According to RPBE, a three-coordinate Si site (bonded to 2 Si and 1 O) close to the interface in the Si(001)/nitrided SiO₂ IL/HfO₂ stack (0.4 Å into the Si from interface 1, the upper (001) face of Si against SiO2, total charge 0, reaction: Si• + H2 → Si-H + H) (remark: one path at one site in one model; the same calculation in HSE06 missed its lab check) has a reaction energy from separated reactants to separated products of 1.14 eV.